Within PET-OMat-S (machine-learned potential), Co3RuSi8 in R-3m, No. 166 is found to have a lowest zone-center optical phonon frequency (negative if imaginary) of 85.48 cm-1. YScH6O6 in P-6 was studied in MACE-MPA-0 (machine-learned potential), where its lowest zone-center optical phonon frequency (negative if imaginary) equals 73.60 cm-1. Within Stillinger-Weber (force field), CdZnSSe in P3m1 (+2% biaxial strain in the (0001) plane) is found to have a lowest zone-center optical phonon frequency (negative if imaginary) of 92.84 cm-1. L12 Ni3Fe was studied in MEAM (force field), where its lowest zone-center optical phonon frequency (negative if imaginary) equals 207.6 cm-1. Within CHGNet 0.3.0 (machine-learned potential), NaNO2 in Imm2 (+0.8% uniaxial strain along [010]) (remark: doubtful: it relaxed to a cell whose proportions differ from the given one's by over 8%) is found to have a lowest zone-center optical phonon frequency (negative if imaginary) of 15.93 cm-1. Within optB88-vdW, HfTiS4 in P-3m1 is found to have a lowest zone-center optical phonon frequency (negative if imaginary) of -59.78 cm-1. ZrHfMgBaO6 in I-4, No. 82 was studied in MACE-MPA-0 (machine-learned potential), where its lowest zone-center optical phonon frequency (negative if imaginary) equals -139.9 cm-1. AgIrMoNb in Pmm2, No. 25 was studied in GGA-PBE, where its lowest zone-center optical phonon frequency (negative if imaginary) equals 90.35 cm-1.